Computed values

rev-vdW-DF2//r2SCAN+rVV10 run on amorphous HfO2 with 6.7 OH per nm², (tert-butyl)phosphine adsorbed, 1.19 nm² cell (remark: not checked against measurements; one patch of a glass that a learned potential made) finished: molecular ΔE_ads (negative for binding) = -0.88 eV
optB88-vdW//r2SCAN+rVV10 run on methylated a-SiO2 (SiOCH model) with 2.8 Si-CH3 and 1.4 OH per nm², (diisopropylamino)silane adsorbed, 1.45 nm² supercell (remark: not checked against measurements; one patch of a glass that a learned potential made; the slab may have a lower form) finished: molecular ΔE_ads (negative for binding) = -0.95 eV
r2SCAN+rVV10 run on bare Mo(110), tricarbonyl(trimethylenemethane)ruthenium adsorbed on a full inhibitor layer of butanethiol (bound by BuSH → C4H9S* + ½ H2; 5.9 per nm²), 1.54 nm² cell (remark: not checked against measurements) finished: molecular ΔE_ads (negative for binding) = -0.38 eV
r2SCAN+rVV10 run on bare W(110) slab, HfCl4 adsorbed on a full inhibitor layer of hexafluoroacetylacetone (enol) (bound by Hhfac → C5HO2F6* + ½ H2; 2.0 per nm²), less one molecule per cell,, 1.48 nm² supercell (remark: not checked against measurements) finished: molecular ΔE_ads (negative for binding) = -2.49 eV
r2SCAN+rVV10 run on bare Cu(111) slab, bis(ethylcyclopentadienyl)ruthenium adsorbed on a full inhibitor layer of pyrrole (bound by pyrrole → C4H4N* + ½ H2; 4.0 per nm²), less one molecule per cell,, 1.48 nm² supercell (remark: not checked against measurements) finished: molecular ΔE_ads (negative for binding) = -1.11 eV
optB88-vdW//r2SCAN+rVV10 run on amorphous Al2O3 film surface with an areal OH density of 7.2/nm², MoO2Cl2 adsorbed on a full inhibitor layer of CF3COOH (bound by CF3COOH + OH* → C2O2F3* + H2O; 3.6 per nm²), less one molecule per cell,, 1.11 nm² supercell (remark: not checked against measurements; one patch of a glass that a learned potential made; the slab has a lower form) finished: molecular ΔE_ads (negative for binding) = -1.16 eV
ωB97M-V//r2SCAN+rVV10 run on amorphous Si3N4 film surface with NH2 and NH site densities of 4.3 and 4.3 nm⁻², respectively, Mo(CO)6 adsorbed on a full inhibitor layer of hexafluoroacetylacetone (enol) (bound by Hhfac + NH2* → C5HO2F6* + NH3; 1.7 per nm²), less one molecule per cell,, 1.16 nm² supercell (remark: not checked against measurements; one patch of a glass that a learned potential made; the slab has a lower form) finished: molecular ΔE_ads (negative for binding) = -0.79 eV
optB88-vdW//r2SCAN+rVV10 run on TiN (100), bare, MoOCl4 adsorbed on a full inhibitor layer of acetic acid (bound by AcOH → C2H3O2* + ½ H2; 5.6 per nm²), less one molecule per cell,, 1.78 nm² supercell (remark: not checked against measurements) finished: molecular ΔE_ads (negative for binding) = -3.54 eV
optB88-vdW//r2SCAN+rVV10 run on bare Ru(0001) slab, RuO4 adsorbed on a full inhibitor layer of 1,2,4-triazole (bound by triazole → C2H3N3*; 3.8 per nm²), 1.57 nm² supercell (remark: not checked against measurements) finished: molecular ΔE_ads (negative for binding) = -2.46 eV
r2SCAN+rVV10 run on AlN(0001), with NH2 on three in four of the top Al atoms and NH3 on the rest, butanal adsorbed, 1.00 nm² cell (remark: not checked against measurements; a lower, reacted state exists; the polar slab has an unscreened field) finished: molecular ΔE_ads (negative for binding) = -0.50 eV